{"formula": "InGaAs2", "sg": "P3m1", "xc": "PBE", "volume per atom [A^3/atom]": 26.7}
{"formula": "Mn2SbBi", "sg": "P-6m2", "xc": "SevenNet-0 (machine-learned potential)", "volume per atom [A^3/atom]": 21.8}